- TaNb2Mn3 (space group P4/mmm): AM05 theoretical band gap 0.00 eV
- SrGaSi (space group I41md), Ba-on-Sr substitution, 1/10 substitution: rev-vdW-DF2 mean density of states in a window of roughly ±0.4 eV centred on EF 0.444 states/eV per atom
- hcp Au, (11-20) surface, 5.7 Å thick: EAM (force field) surface energy 1.46 J/m^2 [expt.: Au (Fm-3m): mean surface energy = 1.41 J/m² (at melting point, in vacuum, zero creep)]
- TiNbCSn (space group P-6m2): r2SCAN mean density of states in a window of roughly ±0.4 eV centred on EF 0.518 states/eV per atom
- TiPdZn2 (space group F-43m), (110) surface, 6.5 Å thick: rMS-RPBEl mean density of states in a window of roughly ±0.2 eV centred on EF 0.822 states/eV per atom
- Sc2RuAl3 (space group P63/mmc), (10-10) surface, 13.7 Å thick: mBEEF mean density of states in a window of roughly ±0.2 eV centred on EF 0.682 states/eV per atom
- Mg3Zn5S5Se3 (space group P3m1), As-on-Se substitution (site 3 of 3), 1/12 substitution: r2SCAN (remark: doubtful: the moment doesn't fit the electron count, so bands are partly filled on this k-mesh) net magnetic moment of the simulation cell (spin only) 0.556 μB, maximum site-projected spin moment 0.160 μB
- Nb2RuSi2 (space group P4/mbm): r2SCAN theoretical band gap 0.00 eV
- LaScCu4 (space group P6/mmm), (10-10) surface, 11.0 Å thick: r2SCAN mean NN distance 2.587 Å, film thickness (nucleus to nucleus) 9.646 Å, shortest nearest-neighbor distance 2.394 Å
- Y3CTe (space group Cmcm), Hf-on-Y substitution (14-fold site), 1/18 substitution: r2SCAN mean density of states in a window of roughly ±0.4 eV centred on EF 0.635 states/eV per atom
- ScInS2 (space group P63/mmc): PET-OMat-S (machine-learned potential) polycrystalline shear modulus in the Voigt-Reuss-Hill approximation 26.02 GPa, Young's modulus (Voigt–Reuss–Hill average) 66.08 GPa, elastic stiffness c11 85.01 GPa, elastic stiffness c12 26.27 GPa, elastic stiffness c13 27.83 GPa, elastic stiffness c33 98.08 GPa
- TiIn2 (space group Cmmm), (010) surface, 13.1 Å thick: r2SCAN mean NN distance 2.947 Å, film thickness (nucleus to nucleus) 11.58 Å, shortest nearest-neighbor distance 2.880 Å